r2SCAN with HSE06 band edges + a polaron self-interaction correction predicts that the point defect Gd<sub>Al</sub> in zinc blende aluminum phosphide (space group F-43m) (remark: may be too deep; 4f levels left out) has a (+/0) donor level above the valence band of 0.38 eV and a (+/0) donor level below the conduction band of 1.90 eV. rev-vdW-DF2 predicts that atomic I adsorbed on Ru(0001) precovered with 5.9 Cl per nm² (1.02 nm² cell) has an adsorbate net charge from Bader charge analysis of -0.08 e, an adsorption-induced work function change of 0.03 eV and a highest harmonic wavenumber of the adsorbate of 136 cm^-1.